Computed values

PBEsol on r²SCAN geometries gives interstitial H (2.5 Å into the orthorhombic Hf0.5Zr0.5O2 from the electrode's outer plane that the polarization points towards; nearest its centre are H at 0.0 Å, Hf at 2.0 Å and Hf at 2.0 Å) in a stack of TiN(111)–orthorhombic Hf₀.₅Zr₀.₅O₂–TiN(111) sandwich structure with its oxygen content raised by 5.6 atoms/nm² (remark: atoms' shifts narrowly missed their lab check; one small model of the interface; the oxide has a head-to-head domain wall) an initial-state Hf 4f binding-energy shift caused by the defect (one atom 3.3 Å from the defect's centre) of -0.12 eV and an initial-state Ti 2p binding-energy shift caused by the defect (mean over 2 atoms 3.4 Å from the defect's centre) of 0.08 eV.

PBEsol on HSE06 geometries gives interstitial H (charge -1; 4.2 Å into the amorphous HfO2 from the interface; nearest its centre are H at 0.0 Å, Hf at 2.0 Å and Hf at 2.0 Å) in a stack of amorphous HfO2 on amorphous Al2O3 (remark: atoms' shifts narrowly missed their lab check; one small model of the interface; includes a wider rearrangement of the stack) an initial-state Hf 4f binding-energy shift caused by the defect (one atom 2.0 Å from the defect's centre, the lower in value of 2 sorts there) of -0.13 eV, an initial-state Hf 4f binding-energy shift caused by the defect (one atom 2.0 Å from the defect's centre, the higher in value of 2 sorts there) of 0.11 eV, an initial-state O 1s binding-energy shift caused by the defect (mean over 2 atoms 2.4 Å from the defect's centre, the lower in value of 2 sorts there) of 0.14 eV, an initial-state O 1s binding-energy shift caused by the defect (one atom 2.4 Å from the defect's centre, the higher in value of 2 sorts there) of 0.32 eV, an initial-state O 1s binding-energy shift caused by the defect (one atom 2.6 Å from the defect's centre) of 0.08 eV and an initial-state O 1s binding-energy shift caused by the defect (one atom 2.7 Å from the defect's centre) of -0.11 eV.

PBEsol on r²SCAN geometries gives an O vacancy (4.3 Å into the amorphous HfO2 from the electrode's outer plane; nearest its centre are Hf at 2.0 Å, Hf at 2.1 Å and Hf at 2.2 Å) in a stack of TiN(001)–amorphous HfO₂–TiN(001) junction (remark: atoms' shifts narrowly missed their lab check; one small model of the interface; the stack has a lower, rebuilt form) an initial-state Hf 4f binding-energy shift caused by the defect (one atom 2.0 Å from the defect's centre) of -0.02 eV, an initial-state Hf 4f binding-energy shift caused by the defect (one atom 2.1 Å from the defect's centre) of -0.11 eV, an initial-state Hf 4f binding-energy shift caused by the defect (one atom 2.2 Å from the defect's centre) of -0.21 eV, an initial-state O 1s binding-energy shift caused by the defect (one atom 2.5 Å from the defect's centre) of 0.09 eV, an initial-state O 1s binding-energy shift caused by the defect (one atom 2.6 Å from the defect's centre, the 3rd highest in value of 3 sorts there) of 0.05 eV and an initial-state O 1s binding-energy shift caused by the defect (one atom 2.6 Å from the defect's centre, the 2nd highest in value of 3 sorts there) of 0.13 eV.

PBEsol on HSE06 geometries predicts that an O vacancy with added 2 H (charge +2; 0.9 Å into the monoclinic HfO2 from the interface; nearest its centre are H at 1.0 Å, O at 1.8 Å and Hf at 1.9 Å) in a stack of monoclinic HfO₂(001) slab supported on non-crystalline SiO₂ (remark: atoms' shifts narrowly missed their lab check; one small model of the interface) has an initial-state Hf 4f binding-energy shift caused by the defect (one atom 3.7 Å from the defect's centre) of 0.94 eV, an initial-state O 1s binding-energy shift caused by the defect (one atom 3.9 Å from the defect's centre) of 0.71 eV, an initial-state Si 2p binding-energy shift caused by the defect (one atom 3.9 Å from the defect's centre) of 0.60 eV, an initial-state O 1s binding-energy shift caused by the defect (one atom 4.0 Å from the defect's centre) of 0.59 eV, an initial-state O 1s binding-energy shift caused by the defect (one atom 4.1 Å from the defect's centre) of 0.55 eV and an initial-state O 1s binding-energy shift caused by the defect (one atom 4.3 Å from the defect's centre) of 0.49 eV.